Calculated properties

Fe3CoPdPt [P2/m], 1 + 1 superlattice by PBEsol -> Pd–neighbour distance averaged over the 13 closest atoms 2.687 Å, Pt–neighbour distance averaged over the 13 closest atoms 2.687 Å